{"compound": "ZrTi₂TaN₄", "space_group": "P2/m", "system": "bismuth substitutional on tantalum, 1 in 4", "method": "HSE06", "ΔE_sub [eV]": 6.9}
{"compound": "Yb₇Au₃", "space_group": "P6₃mc", "system": "zirconium substitutional on ytterbium (site 1 of 3), 1 in 28", "method": "PBEsol", "ΔE_sub [eV]": 1.0}